Simulation summary

According to r²SCAN, La2Cu5Ge3 [No. 99] (spin-orbit: if heavy) has a 300 K resistivity of 8-nm-wide square nanowires from r2SCAN, corrected for spin-orbit interaction where applicable of 41.7 μΩ·cm.
At the r²SCAN level, MgRh6GeAs3 [No. 187] shows a 300 K resistivity of 8-nm-wide square nanowires from r2SCAN, corrected for spin-orbit interaction where applicable of 86.6 μΩ·cm, a Drude momentum relaxation time of electrons at 300 K in r2SCAN, with any spin-orbit coupling correction included of 8.5 fs, a phonon contribution to the resistivity at 77 K from Ziman's formula with the r2SCAN functional and any spin-orbit coupling (SOC) correction of 10.67 μΩ·cm, a Drude plasma energy at the r2SCAN level, with any correction for the spin-orbit interaction of 2.98 eV, a phonon-limited TCR at 300 K (r2SCAN, including any SOC correction) of 0.359 % per K and a resistivity along the most resistive direction divided by that along the least resistive (r²SCAN, any spin-orbit correction included) of 1.03.
At the r²SCAN level, MgGa2 [No. 55] shows a 300 K resistivity of 8-nm-wide square nanowires from r2SCAN, corrected for spin-orbit interaction where applicable of 24.9 μΩ·cm, a Drude momentum relaxation time of electrons at 300 K in r2SCAN, with any spin-orbit coupling correction included of 8.5 fs, a phonon contribution to the resistivity at 77 K from Ziman's formula with the r2SCAN functional and any spin-orbit coupling (SOC) correction of 4.63 μΩ·cm, a Drude plasma energy at the r2SCAN level, with any correction for the spin-orbit interaction of 4.79 eV, a phonon-limited TCR at 300 K (r2SCAN, including any SOC correction) of 0.353 % per K and an electrical resistivity anisotropy ratio (max/min) of 3.70.
At the r²SCAN level, PdAg2 [No. 12] shows a 300 K resistivity of 8-nm-wide square nanowires from r2SCAN, corrected for spin-orbit interaction where applicable of 8.2 μΩ·cm, a Drude momentum relaxation time of electrons at 300 K in r2SCAN, with any spin-orbit coupling correction included of 53.2 fs, a phonon contribution to the resistivity at 77 K from Ziman's formula with the r2SCAN functional and any spin-orbit coupling (SOC) correction of 0.35 μΩ·cm, a Drude plasma energy at the r2SCAN level, with any correction for the spin-orbit interaction of 6.73 eV, a phonon-limited TCR at 300 K (r2SCAN, including any SOC correction) of 0.353 % per K and an electrical resistivity anisotropy ratio (max/min) of 1.11.
At the r²SCAN level, CrB-type NbB shows a 300 K resistivity of 8-nm-wide square nanowires from r2SCAN, corrected for spin-orbit interaction where applicable of 23.8 μΩ·cm, a Drude momentum relaxation time of electrons at 300 K in r2SCAN, with any spin-orbit coupling correction included of 21.1 fs, a phonon contribution to the resistivity at 77 K from Ziman's formula with the r2SCAN functional and any spin-orbit coupling (SOC) correction of 0.62 μΩ·cm, a Drude plasma energy at the r2SCAN level, with any correction for the spin-orbit interaction of 4.90 eV, a phonon-limited TCR at 300 K (r2SCAN, including any SOC correction) of 0.455 % per K and an electrical resistivity anisotropy ratio (max/min) of 1.53.
According to r²SCAN, Sc4AsS3 [No. 139] has a 300 K resistivity of 8-nm-wide square nanowires from r2SCAN, corrected for spin-orbit interaction where applicable of 34.8 μΩ·cm, a Drude momentum relaxation time of electrons at 300 K in r2SCAN, with any spin-orbit coupling correction included of 6.4 fs, a phonon contribution to the resistivity at 77 K from Ziman's formula with the r2SCAN functional and any spin-orbit coupling (SOC) correction of 3.54 μΩ·cm, a Drude plasma energy at the r2SCAN level, with any correction for the spin-orbit interaction of 5.44 eV, a phonon-limited TCR at 300 K (r2SCAN, including any SOC correction) of 0.370 % per K and a resistivity along the most resistive direction divided by that along the least resistive (r²SCAN, any spin-orbit correction included) of 1.03.
At the r²SCAN level, rock-salt ZrN shows a 300 K resistivity of 8-nm-wide square nanowires from r2SCAN, corrected for spin-orbit interaction where applicable of 20.8 μΩ·cm, a Drude momentum relaxation time of electrons at 300 K in r2SCAN, with any spin-orbit coupling correction included of 4.3 fs, a resistivity due to phonon scattering at 77 K, calculated with Ziman's formula of 1.39 μΩ·cm, a Drude plasma energy at the r2SCAN level, with any correction for the spin-orbit interaction of 8.90 eV, a phonon-limited TCR at 300 K (r2SCAN, including any SOC correction) of 0.421 % per K and a resistivity along the most resistive direction divided by that along the least resistive (r²SCAN, any spin-orbit correction included) of 1.00.
At the r²SCAN level, Ba5YO6 [No. 12] shows a 300 K resistivity of 8-nm-wide square nanowires from r2SCAN, corrected for spin-orbit interaction where applicable of 91.1 μΩ·cm, an electron momentum relaxation time at 300 K (Drude model) of 13.0 fs, a phonon contribution to the resistivity at 77 K from Ziman's formula with the r2SCAN functional and any spin-orbit coupling (SOC) correction of 7.97 μΩ·cm, a Drude plasma frequency calculated with r2SCAN of 2.55 eV, a phonon-limited TCR at 300 K (r2SCAN, including any SOC correction) of 0.382 % per K and a resistivity along the most resistive direction divided by that along the least resistive (r²SCAN, any spin-orbit correction included) of 2.14.